Calculated properties

amorphous gallium zinc oxide with an atomic Ga:Zn ratio of 1:1, Ga atom (bonded to 4 O; 3.68 Å from the defect) at interstitial H (charge -1; as H on metal; nearest metals Zn at 1.7 Å, Zn at 1.7 Å, Zn at 2.8 Å, Zn at 3.1 Å and Ga at 3.2 Å) by HSE06 on r2SCAN geometries (remark: such values missed their lab check; a learned potential made the glass; usually not the lowest form at this charge) → quadrupole coupling C_Q of ⁷¹Ga 17.3 MHz
BAs (space group #216), tensile axis ∥ [210], all other σij = 0 by RPBE (remark: the same calculation in r2SCAN missed its lab check) → ideal tensile strength (first peak of the true stress) 31.7 GPa
Si2N2O (space group Cmc21), Al on Si's site next to Al on Si's site, charge +1, spin 3/2, about C1 symmetry, nucleus: N with 2 Si at 1.77 to 1.78 Å and 1 Al at 1.89 Å, 2.91 Å from the atom with the most spin by HSE06 → principal ¹⁴N hyperfine value (smallest in size) -4.07 MHz, principal ¹⁴N hyperfine value (middle in size) -4.23 MHz, principal ¹⁴N hyperfine value (largest in size) 31.4 MHz, core-polarization part of the isotropic ¹⁴N hyperfine coupling -11.7 MHz
gaseous Al(AsH3), name: (arsine)aluminium by binary-encounter-Bethe (BEB) theory on G0W0 levels//ωB97X-D3(BJ) (remark: this method missed its lab check) → peak total electron-impact ionization cross section 11.0 Å²
GeS2 (amorphous), reaction Ge-S + NH3 → Ge-NH2 + H-S of one molecule with one Ge-S bond, attack on the Ge of an GeS3 unit at one 2.15 Å bond chosen for a low saddle point, leaving S shared by 2 Ge with a bridging angle of 105° by r2SCAN+rVV10 (remark: a learned potential made the glass; other bonds change too; includes a settling of the glass itself) → zero-point correction to the reaction energy (from the free gas and the empty glass) -0.02 eV
the aqueous cleavage of the Si-C bond of Si(CH3)(OH)2-CH3 (a cluster model of a low-k organosilicate) by HF2⁻, 3 further explicit waters, etchant at 1 mol/L, an alternative to the lowest path found, dissociative path by r2SCAN-D4/SMD//B3LYP-D4 (remark: this method missed its lab check; rough, as a constrained structure stands in for a saddle) → Gibbs energy barrier at 25 °C (largest rise from the reactants or any minimum reached first) 150.7 kJ/mol
•Ga≡As3 defect near the Al2O3/In0.5Ga0.5As(110) interface, 1.2 Å into the In0.5Ga0.5As from interface 1, the upper (110) face of In0.5Ga0.5As against Al2O3, total charge 0, reaction: Ga• + NH3 → Ga-NH2 + H by HISS + transition-state theory with a kT/h prefactor (remark: one path at one site in one model; the dangling bond's spin starts on another atom; the released atom ends up bonded, not free; not checked against measurements) → log10 of the zero-point-corrected forward rate per second (at 125 °C) -0.7, log10 of the zero-point-corrected forward rate per second (at 400 °C) 5.1, log10 of the zero-point-corrected reverse rate per second (at 125 °C) -10.5, log10 of the zero-point-corrected reverse rate per second (at 400 °C) -0.7
O vacancy close to the Si(110)/SiO2 interface, 2.6 Å from interface 2 in a-SiO2, coordinated by 2 Si by HISS (remark: one site in one model; shallow levels aren't counted) → stable charge across the gap of Si 0.00 e
Ru at the coincidence interface of Cu(111) with two sheets of 2H-MoS2, Γ = 1/1.04 atoms/nm², 19:12 interface supercell, twisted by 6.6°, MoS2 lattice strained -0.2% and -0.2% by rev-vdW-DF2 (remark: the same calculation in r2SCAN missed its lab check; an idealized interface, with no sites tried inside the MoS2; includes a transfer of charge that parted faces wouldn't have) → Rice-Wang change in the work of separation per solute atom (negative if embrittling) (solute on the MoS2 fracture surface) 3.19 eV
(100)-oriented t-ZrO2 (P42/nmc) between two iridium (110) electrodes shorted together, 8-cation-layer film on the polar-phase lattice, indexed pseudocubically, 4-fold axis in the plane parallel to the polar phase's long axis, fcc Ir coherently strained to the film, sharp interfaces, monodomain by r2SCAN+rVV10 (remark: not checked against measurements) → energy relative to the same capacitor with a polar film 40 meV per formula unit, part of the energy relative to the polar capacitor that comes from the two interfaces and the field 0.06 J/m²
bare Ru(0001), band of the symmetric C-H stretch of CH3 bonded to Al (one mode per cell) at the reacting site before the step AlMe2* → AlMe* + Me* (earlier: AlMe3 monomer dissociates at its bond to Me), 1.0 nm² cell by r2SCAN+rVV10 (remark: one Me had left the Al atom beforehand, which the equation doesn't show; other bonds also changed, which the equation doesn't show) → mean length of the stretching bonds 1.095 Å, Cartesian force constant between the bond's two atoms (along the bond) 30.0 eV/Å²
substitutional Mn on Si sites at the (101) twin boundary of C54-TiSi2, area per solute 0.80 nm², axis convention a < b < c by r2SCAN (remark: not checked against measurements) → segregation energy from a substitutional site in bulk TiSi2 (negative if bound) (most stable site) -0.79 eV
orthorhombic (Pca2_1) ZrO2(001) ferroelectric capacitor with B-terminated ZrB2(0001) electrodes at zero bias, 8 cation monolayers, single-domain state, abrupt contacts to AlB2-type ZrB2 strained onto the film, P defined relative to centrosymmetric cubic fluorite by PBEsol with a finer k-mesh on r2SCAN+rVV10 geometries (remark: the same calculation in r2SCAN+rVV10 missed its lab check; includes any change in the interface's bonding) → change in the electron barrier on polarization switching (pointing away from the electrode minus toward it) -0.47 eV
a-InGaZnO4 terminated by OH at an areal density of 6.9 nm⁻², band of the Si-O stretch of O bonded to Ga and Si (mixed with the Ga-O stretch of O bonded to Ga and Si; one mode per cell) at the reacting site before the step O-H* + O-SiH3* → (O)2SiH2* + H2 (earlier: SiH3(NiPr2) binds at O-H and loses NiPr2 as HNiPr2), 1.2 nm² supercell by rev-vdW-DF2 (remark: such values missed their lab check in r2SCAN+rVV10; one small patch, and a learned potential made the glass) → harmonic wavenumber 968 cm-1
clean copper (100) surface, ordered monolayer of the alcohol C8H18O (R-OH → RO* + ½ H2, R = octyl), 4.51 × 10¹⁴ molecules/cm², 2 per cell by rev-vdW-DF2 (remark: this kind of calculation missed its lab check) → monolayer thickness (from the uncoated surface's top atom to the molecules', not counting H) 9.5 Å
amorphous In-Ga-Zn oxide (In:Ga:Zn = 2:1:3), O atom (neighbours Ga at 1.84 Å (which has 4 O), Zn at 2.00 Å (5 O), Zn at 2.05 Å (4 O), Ga at 2.14 Å (5 O)), defect-free, quenched sample 7 by LAK ΔSCF on r2SCAN geometries (remark: not checked against measurements; a learned potential made the glass) → core-level O 1s binding-energy shift (relative to its element's mean in the defect-free film) -0.46 eV